DFT results

compound; symmetry; case; method; remark; specific surface energy [J m⁻²]
MnNiSe3; R-3; (10-11) surface, 10.1 Å film; PET-OMat-S (machine-learned potential); -; 0.58
strontium zirconate (001) surface; C2/c; d_slab = 11.1 Å; rVV10; doubtful: it includes the strain energy of another functional's geometry; 1.11
Y₂PdGa (110) surface; Fm-3m; d_slab = 7.4 Å; r2SCAN+D3(BJ)-ATM; -; 1.24
Nb₁₁Mo (010) surface; Cmmm; d_slab = 13.8 Å; BEEF-vdW; doubtful: it includes the strain energy of another functional's geometry; 2.25
vanadium sesquioxide (11-20) surface; R-3; d_slab = 7.2 Å; r²SCAN; doubtful; 1.40
Sc₂In₃N₅ (11-20) surface; R3m; d_slab = 3.5 Å; HISS; doubtful: it includes the strain energy of another functional's geometry; 1.45
BaAuSbTe3; P21/m; (010) surface, 8.9 Å film; GGA-PBEsol; -; 0.34
EuRh₂Ge₂ (100) surface; I4/mmm; d_slab = 4.1 Å; r²SCAN; -; 1.49
MgTiAu₄ (110) surface; P4/mmm; d_slab = 7.2 Å; GGA-PBEsol; -; 1.16
MnPdNiGa (100) surface; I-4m2; d_slab = 3.8 Å; r2SCAN+SOC; -; 1.52
Zr₂Ru₃PdSi₃ (010) surface; Amm2; d_slab = 21.7 Å; r²SCAN; -; 2.37
SrZn2Al5; Immm; (010) surface, 14.6 Å film; PET-OMAD-S (machine-learned potential); -; 0.80
Ti₂GaN (11-20) surface; R3m; d_slab = 8.9 Å; LDA; doubtful: it includes the strain energy of another functional's geometry; 2.47
VIr3In2; P4/mmm; (101) surface, 11.2 Å film; rMS-RPBEl; doubtful: it includes the strain energy of another functional's geometry; 1.89
PtPdNi₂ (11-20) surface; R3m; d_slab = 4.0 Å; r²SCAN; -; 1.99
SrScCuSeTe2; Cmcm; (110) surface, 11.9 Å film; GGA-PBEsol; -; 0.54
cuprous oxide (101) surface; P4₃2₁2; d_slab = 7.0 Å; vdW-DF2; doubtful: it includes the strain energy of another functional's geometry; 0.43
La₂IrAg (11-20) surface; R-3m; d_slab = 12.6 Å; optB88-vdW; doubtful: it includes the strain energy of another functional's geometry; 1.19
Y₆Rh₅Ga (001) surface; Immm; d_slab = 14.5 Å; r2SCAN+rVV10; -; 1.50
La₃InSn₃ (001) surface; C2/m; d_slab = 14.7 Å; vdW-DF-cx; doubtful: it includes the strain energy of another functional's geometry; 1.03
K2Cd3SnP4; Cm; (010) surface, 4.3 Å film; HSE; doubtful: it includes the strain energy of another functional's geometry; 0.46
LaZrCu (001) surface; Cmcm; d_slab = 9.9 Å; MACE-MPA-0 (machine-learned potential); -; 1.00
Pd₃Te₂ (010) surface; Ibam; d_slab = 10.9 Å; PET-OMat-S (machine-learned potential); -; 0.26
CoPt₃ (11-20) surface; R-3m; d_slab = 4.1 Å; SevenNet-0 (machine-learned potential); -; 2.04
PtPd₄Bi (100) surface; C2/m; d_slab = 9.3 Å; MS0; doubtful: it includes the strain energy of another functional's geometry; 1.08
HgZn2Se2Te; P3m1; (11-20) surface, 8.4 Å film; r2SCAN+rVV10; -; 0.36
Ti₂CoZn (110) surface; P4/mmm; d_slab = 8.5 Å; GGA-PBEsol; -; 1.95
Na₂LiCoH₆ (110) surface; Fm-3m; d_slab = 9.9 Å; r²SCAN; -; 0.69
indium(I) sulfide (10-10) surface; P31m; d_slab = 11.4 Å; GGA-PBEsol; -; 0.34
BaSrBiAt (11-20) surface; R3m; d_slab = 10.0 Å; HSE; -; 0.46
Ni₃AuZn₂ (110) surface; P4/mmm; d_slab = 4.0 Å; r²SCAN; -; 1.51
Ag2HgGeS3Te; Cm; (010) surface, 4.0 Å film; WC; doubtful: it includes the strain energy of another functional's geometry; 0.43